Calculated properties

Q: What does DFT-PBEsol give for ordered Sn₀.₅Si₀.₅O₂ (Pnc2)?
A: The energy of formation is -2.17 eV per atom.

Task: estimate the DFT (LDA) result for ordered Hf₀.₂₅Zr₀.₇₅N (Pm3̄m) (remark: doubtful: it includes the strain energy of another functional's geometry).
Answer: energy of formation -2.17 eV per atom

Task: estimate the DFT-PBEsol result for Cs₆YSc₂As₃Se₃ (P6̄2m).
Answer: energy of formation -0.63 eV per atom

Q: What does DFT-PBEsol give for Ba₂CuO₃ (Immm)?
A: The energy of formation is -2.04 eV per atom.